Calculated properties

Cr23C6 in Fm-3m, cubic, Al(Cr) center (4-fold site), 1 out of 23 | MS-B86bl | mean density of states in a window of roughly ±0.4 eV centred on E_F: 0.849 states/eV per atom
ZrNbFeCo3 in R3m, rhombohedral | PBEsol | mean density of states in a window of roughly ±0.4 eV centred on E_F: 1.249 states/eV per atom | spin polarization around the Fermi energy: -10.77 % | excess enthalpy over a mechanical mixture of F-43m ZrNbCo4 and F-43m ZrNbFe4: -6.431 meV atom⁻¹
Ba3Ag7In2 in R-3m, rhombohedral | HSE06 | mean density of states in a window of roughly ±0.4 eV centred on E_F: 0.436 states/eV per atom
Mg2Y in I41/amd, tetragonal, Zr(Y) center, 1 out of 8 | HSE06 | mean density of states in a window of roughly ±0.4 eV centred on E_F: 0.713 states/eV per atom
Sn2Ge7C3 in Cm, neutral Ge vacancy (site 1 of 7), 48-atom cell | r2SCAN+SOC | mean density of states in a window of roughly ±0.4 eV centred on E_F: 0.156 states/eV per atom
Ti3Sb in I4/mmm, tetragonal | r²SCAN | mean density of states in a window of roughly ±0.4 eV centred on E_F: 1.009 states/eV per atom | spin polarization around the Fermi energy: 9.90 % | maximum site-projected spin moment: 0.780 μB
WPd2 in I4/mmm, tetragonal, neutral Pd(W) center, 27-site supercell | PBEsol | mean density of states in a window of roughly ±0.4 eV centred on E_F: 0.740 states/eV per atom
AgSnBi in F-43m, cubic, Au(Ag) center, 25% Au-doped | r²SCAN (remark: doubtful) | mean density of states in a window of roughly ±0.4 eV centred on E_F: 0.307 states/eV per atom